Computed values

orthorhombic Tb$_2$TiO$_5$
functional: r2SCAN
electronic contribution to the dielectric constant: 4.17
ionic dielectric constant ε$_{ion}$: 10.7
n: 2.04
birefringence Δn: 0.037
electronic zero-frequency reflectivity R(0): 0.117
electronic polarizability α$_e$: 13.3 Å³ per formula unit

SrSn4(PO4)6 in R-3
functional: r2SCAN
electronic contribution to the dielectric constant: 2.75
ionic dielectric constant ε$_{ion}$: 4.99
n: 1.66
birefringence Δn: 0.013
electronic zero-frequency reflectivity R(0): 0.061
electronic polarizability α$_e$: 41.1 Å³ per formula unit

SrZnO$_2$ (strontium zinc oxide) in Pnma
functional: r2SCAN
electronic contribution to the dielectric constant: 3.88
ionic dielectric constant ε$_{ion}$: 9.27
n: 1.97
birefringence Δn: 0.049
electronic zero-frequency reflectivity R(0): 0.107
electronic polarizability α$_e$: 6.43 Å³ per formula unit

Mg$_{14}$NiAlO$_{16}$ in Pmmm
functional: HSE06
electronic contribution to the dielectric constant: 3.13
n: 1.77
birefringence Δn: 0.021
electronic zero-frequency reflectivity R(0): 0.077
electronic polarizability α$_e$: 29.4 Å³ per formula unit

Co-Cl boracite (Co$_3$B$_7$O$_{13}$Cl) in R3c
functional: r2SCAN+U and HSE06
electronic contribution to the dielectric constant: 3.14
ionic dielectric constant ε$_{ion}$: 4.66
n: 1.77
birefringence Δn: 0.036
electronic zero-frequency reflectivity R(0): 0.077
electronic polarizability α$_e$: 22.0 Å³ per formula unit

KNaMoO$_2$F$_4$ in P4/nmm
functional: HSE06
electronic contribution to the dielectric constant: 2.23
n: 1.49
birefringence Δn: 0.150
electronic zero-frequency reflectivity R(0): 0.039
electronic polarizability α$_e$: 10.2 Å³ per formula unit

Ti$_2$Pt$_2$AlSb in I$\bar{4}$2d
functional: r2SCAN
electronic contribution to the dielectric constant: 18.3
ionic dielectric constant ε$_{ion}$: 5.58
n: 4.27
birefringence Δn: 0.011
electronic zero-frequency reflectivity R(0): 0.385
electronic polarizability α$_e$: 23.0 Å³ per formula unit

SrZrN$_2$ in P4/nmm
functional: r2SCAN
electronic contribution to the dielectric constant: 6.24
ionic dielectric constant ε$_{ion}$: 20.5
n: 2.50
birefringence Δn: 0.048
electronic zero-frequency reflectivity R(0): 0.183
electronic polarizability α$_e$: 10.3 Å³ per formula unit

Gd3CuSnS7 in P63
functional: HSE06
electronic contribution to the dielectric constant: 6.67
n: 2.58
birefringence Δn: 0.022
electronic zero-frequency reflectivity R(0): 0.195
electronic polarizability α$_e$: 40.9 Å³ per formula unit

MgMnF$_5$ in P$\bar{1}$
functional: HSE06
electronic contribution to the dielectric constant: 2.16
n: 1.47
birefringence Δn: 0.062
electronic zero-frequency reflectivity R(0): 0.036
electronic polarizability α$_e$: 5.79 Å³ per formula unit

MnTiO3 in Pnma
functional: r2SCAN+U and HSE06
remark: has imaginary modes
electronic contribution to the dielectric constant: 5.77
n: 2.40
birefringence Δn: 0.047
electronic zero-frequency reflectivity R(0): 0.170
electronic polarizability α$_e$: 7.58 Å³ per formula unit
ω$_{LO}$,max: 779 cm-1
experiment: MnTiO3 (pyrophanite): refractive index 2.48 (at 589 nm, single listed index); MnTiO3 (pyrophanite, R-3): size of the birefringence 0.27 (at 589 nm)

Rb3Mo2Br9 in P63/mmc
functional: HSE06
electronic contribution to the dielectric constant: 3.41
n: 1.85
birefringence Δn: 0.078
electronic zero-frequency reflectivity R(0): 0.089
electronic polarizability α$_e$: 47.6 Å³ per formula unit

PdIn$_6$Ga$_2$O$_8$ in Fm$\bar{3}$m
functional: r2SCAN
electronic contribution to the dielectric constant: 6.62
ionic dielectric constant ε$_{ion}$: 8.26
n: 2.57
birefringence Δn: 0.000
electronic zero-frequency reflectivity R(0): 0.194
electronic polarizability α$_e$: 39.0 Å³ per formula unit

Hf$_2$FePtSb$_2$ in I$\bar{4}$2d
functional: HSE06
electronic contribution to the dielectric constant: 15.7
n: 3.97
birefringence Δn: 0.039
electronic zero-frequency reflectivity R(0): 0.357
electronic polarizability α$_e$: 23.6 Å³ per formula unit

MgBeSn2P4 in I-4
functional: r2SCAN
electronic contribution to the dielectric constant: 9.18
ionic dielectric constant ε$_{ion}$: 2.30
n: 3.03
birefringence Δn: 0.007
electronic zero-frequency reflectivity R(0): 0.254
electronic polarizability α$_e$: 31.2 Å³ per formula unit

GeVF4 in Pmn21
functional: r2SCAN+U and HSE06
remark: has imaginary modes
electronic contribution to the dielectric constant: 2.79
n: 1.67
birefringence Δn: 0.046
electronic zero-frequency reflectivity R(0): 0.063
electronic polarizability α$_e$: 7.39 Å³ per formula unit
ω$_{LO}$,max: 549 cm-1

Sr$_2$ScSbO$_6$ in C2/m
functional: r2SCAN
electronic contribution to the dielectric constant: 3.90
ionic dielectric constant ε$_{ion}$: 15.9
n: 1.97
birefringence Δn: 0.013
electronic zero-frequency reflectivity R(0): 0.107
electronic polarizability α$_e$: 15.3 Å³ per formula unit

LTO La$_2$NiO$_4$
functional: PBEsol+U
electronic contribution to the dielectric constant: 5.34
ionic dielectric constant ε$_{ion}$: 29.7
n: 2.31
birefringence Δn: 0.105
electronic zero-frequency reflectivity R(0): 0.157
electronic polarizability α$_e$: 13.3 Å³ per formula unit

weberite cadmium pyroantimonate
functional: r2SCAN
electronic contribution to the dielectric constant: 4.22
ionic dielectric constant ε$_{ion}$: 13.6
n: 2.05
birefringence Δn: 0.032
electronic zero-frequency reflectivity R(0): 0.119
electronic polarizability α$_e$: 16.9 Å³ per formula unit

MgV3O7 in Pnma
functional: r2SCAN+U and HSE06
electronic contribution to the dielectric constant: 3.65
ionic dielectric constant ε$_{ion}$: 6.10
n: 1.91
birefringence Δn: 0.064
electronic zero-frequency reflectivity R(0): 0.098
electronic polarizability α$_e$: 14.7 Å³ per formula unit

Zn$_2$SiS$_4$ in I$\bar{4}$2m
functional: r2SCAN
electronic contribution to the dielectric constant: 5.12
ionic dielectric constant ε$_{ion}$: 2.92
n: 2.26
birefringence Δn: 0.020
electronic zero-frequency reflectivity R(0): 0.150
electronic polarizability α$_e$: 20.0 Å³ per formula unit

NH4Fe(HCO2)Cl2 in C2/c
functional: r2SCAN+U+rVV10 and HSE06
remark: has imaginary modes
electronic contribution to the dielectric constant: 2.68
ionic dielectric constant ε$_{ion}$: 3.15
n: 1.64
birefringence Δn: 0.147
electronic zero-frequency reflectivity R(0): 0.058
electronic polarizability α$_e$: 12.2 Å³ per formula unit

CuV$_3$O$_8$ in Cm
functional: HSE06
electronic contribution to the dielectric constant: 10.1
n: 3.18
birefringence Δn: 2.075
electronic zero-frequency reflectivity R(0): 0.271
electronic polarizability α$_e$: 26.5 Å³ per formula unit

CaSnN2 in R-3m
functional: HSE06
electronic contribution to the dielectric constant: 6.35
n: 2.52
birefringence Δn: 0.206
electronic zero-frequency reflectivity R(0): 0.186
electronic polarizability α$_e$: 7.99 Å³ per formula unit